With TASK, we obtain for near-interface N vacancy in Al2SiO5/GaN(0001) (1.5 Å into the GaN from interface 1, the Ga face, (0001), of GaN against Al2SiO5, at a site bonded to 4 Ga) (remark: one site in one model; a metastable level in HSE06; the same calculation in HSE06 missed its lab check) a thermodynamic charge-state transition energy (0/-1) from the valence band top of GaN of 2.28 eV.
With r2SCAN, we obtain for an O atom (bonded to 1 In, 1 Ga and 1 Zn; 3.46 Å from the defect) at an O vacancy (charge 0; the missing O was bonded to 1 In, 1 Ga and 1 Zn; nearest metals Zn at 1.5 Å, In at 1.6 Å, Ga at 2.6 Å, Ga at 3.3 Å and In at 3.7 Å) in a-InGaZnO4 (cooling rate 3 K/ps) (remark: such values missed their lab check; a learned potential made the glass) an electric quadrupole coupling constant C_Q of the O-17 nucleus of 5.73 MHz and an asymmetry parameter η of the electric field gradient tensor of 0.21.
Calculations on Sn(Ga)-Vac(Ga) in gallium arsenide (net spin 2 μB at charge 0 and 1 μB at charge -1) with HISS (remark: the carrier changes its orbital on the way; such barriers missed their lab check, and real ones can be far lower) yield a non-radiative electron-capture barrier by Marcus theory, starting from charge state 0 of 0.96 eV and a ΔE_b for h⁺ capture (Marcus), initial charge state -1 of 0.04 eV.
Calculations on one impact of a neutral 50 eV Ar atom on Si(111)-H (one H per top Si atom) with Cl substituted for H at 5.2 nm⁻² (incident along the normal, on a line that passes 1.16 Å from Cl 2.0 Å above the top and 1.16 Å from Si 0.1 Å below the top, slab at 0 K, at the moment of the greatest force on the projectile) with PBEsol on r2SCAN geometries (remark: not checked against measurements; one trajectory, not a mean) yield a potential energy U, with U = 0 for the slab at rest and the projectile infinitely far away of 12.56 eV.
With r2SCAN, we obtain for Ge on Al's site next to Zn on Al's site in alpha-Al2O3 (R-3c) (charge 0) an O Bader charge (mean of 3 atoms, 1.5 Å from defect centre) of -1.52 e, an O Bader charge (mean of 3 atoms, 2.7 Å from defect centre) of -1.59 e, an Al Bader charge (mean of 2 atoms, 2.8 Å from defect centre) of 2.53 e, an O Bader charge (mean of 3 atoms, 2.9 Å from defect centre) of -1.55 e, an Al Bader charge (mean of 3 atoms, 3.0 Å from defect centre) of 2.52 e and an O Bader charge (mean of 2 atoms, 4.6 Å from defect centre) of -1.68 e.
Calculations on an O atom (bonded to 2 Ga and 1 Zn; to 2 Ga and 2 Zn without the defect; 1.92 Å from the defect) at an O vacancy (charge +2; the missing O was bonded to 1 Ga and 3 Zn; nearest metals Ga at 2.0 Å, Zn at 2.1 Å, Zn at 2.7 Å, Zn at 2.8 Å and Ga at 3.4 Å) in In-Ga-Zn oxide (amorphous, 1:3:6 metal atomic ratio) with HSE06 on r2SCAN geometries (remark: such values missed their lab check; a learned potential made the glass) yield an electric quadrupole coupling constant C_Q of the O-17 nucleus of 6.12 MHz.
Calculations on the gas-phase reaction HfCp2Cl2 + cyclo[CH2SiH2CH2SiH2] → Hf(CH2SiH2CH2SiH2Cl)Cp2Cl (second reactant: a molecular model of a carbosilane ring of two Si; surface modeled: a low-k organosilicate) with PBE0-D3(BJ)//ωB97X-D3(BJ) (remark: not checked against measurements; another of the model's groups binds in the highest saddle, which may lie too low) yield an activation enthalpy ΔH‡ at 298 K for the singlet pathway from isolated reactants of 120.4 kJ/mol.
Calculations on a Zn atom (bonded to 4 O; 3.87 Å from the defect) at an O vacancy (charge 0; the missing O was bonded to 2 Ga and 1 Zn; nearest metals Ga at 1.5 Å, Ga at 1.7 Å, Zn at 2.5 Å, Ga at 3.5 Å and Ga at 3.8 Å) in a-GaZnO (Ga:Zn = 1:1) with HSE06 on r2SCAN geometries (remark: such values missed their lab check; a learned potential made the glass) yield an electric quadrupole interaction constant C_Q(⁶⁷Zn) of 26.3 MHz.
Calculations on an ordered monolayer of the alcohol C18H38O (R-OH → RO* + ½ H2, R = octadecyl) on bare TiN(100) (3.2 molecules per nm², 2 per cell) with r2SCAN+rVV10 on rev-vdW-DF2 geometries (remark: not checked against measurements) yield an energy of reaction per attached molecule starting from the unfunctionalised substrate and the gas (negative if downhill) of -2.88 eV and a work function of the bare surface of 2.79 eV.
With r2SCAN with a full core hole, we obtain for an O atom (neighbours Ga at 1.84 Å (which has 4 O), In at 2.16 Å (6 O), In at 2.18 Å (6 O), In at 2.52 Å (6 O)) in a-InGaO (In:Ga = 3:1) (defect-free, quenched sample 5, 1 eV broadening, energy scale calibrated to ZnO's measured peak) (remark: not checked against measurements; a learned potential made the glass) an oxygen K-edge photoabsorption cross section at peak 1 of 3 of 1.23 Mb, an oxygen K-edge photoabsorption cross section at peak 2 of 3 of 0.84 Mb and an O K-edge absorption cross section at the 3rd of 3 peaks of 0.47 Mb.
Calculations on SiCl4(a) → SiCl3(a) + Cl(a) on Si-terminated Mo3Si(110) predosed to a coverage of 11.8 N atoms/nm² (1.35 nm² cell) with harmonic transition-state theory on optB88-vdW//rev-vdW-DF2 (remark: the same calculation in rev-vdW-DF2 missed its lab check on clean surfaces' barriers; the layer has a lower arrangement that the search missed; the surface itself rearranges; counts from the reactant's rearranged layer; may include a further rebuilding of the surface) yield a decadic logarithm of the reactive sticking coefficient at 300 °C in the absence of blocking by the layer of -2.2.
With r2SCAN, we obtain for La interstitial in a-La2Si2O7 (charge +3, mean over cells) (remark: not checked against measurements; a learned potential made the glass) an activation barrier for moving 10 Å from the ground-state site of 4.28 eV.
Calculations on the etch step *TaOCl + *Cl → TaOCl2(g) (the Ta is an adatom, and takes Cl from the terrace) on Ta(110) at a terrace loading of 0.8 Cl/nm² (1.23 nm² cell) with r2SCAN+rVV10 yield an atomic charge of the reacting Cl atom at the transition state from Bader analysis of -0.71 e.
Calculations on an O atom (bonded to 4 Zn; 3.79 Å from the defect) at an O vacancy holding one H (charge +1; as H on metal; the missing O was bonded to 4 Zn; nearest metals Zn at 1.9 Å, Zn at 2.0 Å, Zn at 2.0 Å, Zn at 3.0 Å and Zn at 3.5 Å) in amorphous In-Zn oxide (In:Zn = 1:3) with HSE06 on r2SCAN geometries (remark: such values missed their lab check; a learned potential made the glass) yield an electric quadrupole coupling constant C_Q of the O-17 nucleus of 1.62 MHz.
With LAK on r2SCAN+rVV10 geometries, we obtain for γ-InSe:Zn (R3m) with 3.12% of In replaced by Zn (5.3 × 10^20 cm^-3) (bulk layered crystal, periodic array of neutral dopants, site beside 3 Se and 1 In (in its layer's lower half, along z), at the undoped r2SCAN+rVV10 lattice, site symmetry 3m, no spin-orbit coupling) (remark: not checked against measurements; another form is close in energy, and other methods may prefer it) a ratio of doped to pristine band group velocity at the Fermi level, with supercell folding corrected for of 0.97, a spectral weight retained by the unfolded band at E_F of 79 %, a Zn character of the band at the Fermi surface of 3.9 % and a projection of the pristine host band onto the atom the dopant replaces, at the Fermi surface of 0.9 %.
Calculations on a parallel bilayer of CdI2-type ZnBr2 on GaSe in AbbA CaB stacking (sites lettered from the bottom, anions in capitals, strained to a common lattice) with rev-vdW-DF2 (remark: not checked against measurements) yield an out-of-plane potential difference (top minus bottom, in vacuum) of 95.3 mV, a rigid-layer shear mode frequency of 13.1 cm^-1 and an interlayer breathing frequency ω_LB in the rigid-layer model of 26.2 cm^-1.
With r2SCAN, we obtain for Mg(Zr)-Si(Zr) in monoclinic zirconia (P2_1/c) (charge -2) (remark: such values missed their lab check) an initial-state chemical shift of the oxygen 1s binding energy, referenced to the perfect lattice, for the atom with the higher value of 2 distinct kinds lying 2.8 Å from the centre of the defect of 0.07 eV, an O 1s XPS binding energy shift from the pristine host (initial-state approximation, one atom 3.0 Å away from the defect center) of -0.72 eV, an O 1s XPS binding energy shift from the pristine host (initial-state approximation, one atom 3.2 Å away from the defect center) of -0.74 eV, an O 1s XPS binding energy shift from the pristine host (initial-state approximation, one atom 3.6 Å away from the defect center) of -0.71 eV, an O 1s XPS binding energy shift from the pristine host (initial-state approximation, one atom 4.0 Å away from the defect center) of -0.89 eV and an O 1s XPS binding energy shift from the pristine host (initial-state approximation, one atom 4.5 Å away from the defect center) of -0.82 eV.
Calculations on the adsorbed product of the step CoCp(CO)2 → Co(C5H5)(CO)* + CO* on adsorbate-free Ni (111) facet (coverage 1.20 per nm²) with r2SCAN on r2SCAN+rVV10 geometries (remark: the product may have lower forms) yield a work function after adsorption of 4.56 eV.
Calculations on an O atom (bonded to 2 In and 1 Ga; 1.84 Å from the defect) at interstitial H (charge +1; as a hydroxyl; nearest metals Ga at 2.4 Å, In at 2.6 Å, Ga at 2.7 Å, In at 2.7 Å and Ga at 2.8 Å) in a-InGaO (In:Ga = 2:1) with LAK on r2SCAN geometries (remark: such values missed their lab check; a learned potential made the glass) yield an electric quadrupole coupling constant C_Q of the O-17 nucleus of 3.97 MHz.
Calculations on an anatase TiO2/GeO2 (100) superlattice (3 and 1 cation planes in turn, stress-free) with LDA (remark: not checked against measurements) yield an energy relative to 0.75 anatase TiO2 + 0.25 rutile GeO2 of 84.3 meV per formula unit.
With binary-encounter-Bethe (BEB) theory on G0W0 levels//ωB97X-D3(BJ), we obtain for gaseous Mn(OH)(hfac) (name: (hexafluoroacetylacetonato)(hydroxo)manganese) (remark: not checked against measurements) a σ_ion (total, electron impact, 70 eV) of 22.1 Å², a σ_ion (total, electron impact, 100 eV) of 23.3 Å², a σ_ion (total, electron impact, 200 eV) of 21.0 Å², a σ_ion (total, electron impact, 500 eV) of 13.8 Å² and a σ_ion (total, electron impact, 1000 eV) of 8.74 Å².
With RPBE//rev-vdW-DF2, we obtain for ZrCp2Cl2 adsorbed on Al-terminated D023-ZrAl3(110) (remark: the same calculation in rev-vdW-DF2 missed its lab check) a surface binding energy of the adsorbate, E_b (negative if bound) of -0.01 eV and a formation energy taking Zr(s), CH4(g), HCl(g) and H2(g) as the reference states of 8.26 eV.
With r2SCAN on HSE06 geometries, we obtain for P(Ge)-O(i) in zinc-blende SiGe (F-43m) (an ordered alloy, charge 0, spin 1/2, about Cs symmetry, nucleus: Si with 4 Ge at 2.40 to 2.41 Å, 5.99 Å from the atom with the most spin, mean of 2 alike) (remark: this charge is never the stable one; probably depends on the cell's size; sensitive to the k-mesh; the isotropic part lacks core polarization) an isotropic hyperfine interaction with the ²⁹Si nucleus of -21.7 MHz and a ²⁹Si anisotropic hyperfine parameter b (with A∥ = a + 2b) of -1.04 MHz.
With r2SCAN, we obtain for polar orthorhombic (Pca21) ZrO2 with Sc on 3.12% of the cation sites and H on 1.56% of the anion sites (stress-free, one quasi-random Zr31ScO63H cell, uniform polarization reversal with the polar and spacer layers swapping roles) (remark: not checked against measurements; another path to the same state is lower) a ΔE_sw (switching barrier) of 84.5 meV per formula unit.